Crystal; Space group; Theory; Unit cell dimension a [Å]; Unit cell dimension c [Å]; Theoretical density [g/cm³]; Nearest-neighbor distance averaged over all atoms [Å]
YInN₂; R-3m, #166; PBE; 3.443; 16.18; 6.949; 2.402